According to r²SCAN, Tc<sub>3</sub>P (Pnma, no. 62) has a net magnetic moment μ of 0.00 μ_B/atom.
According to HSE, ZnIn<sub>2</sub>Se<sub>4</sub> (I-4, no. 82) has a net magnetic moment μ of 0.00 μ_B/atom.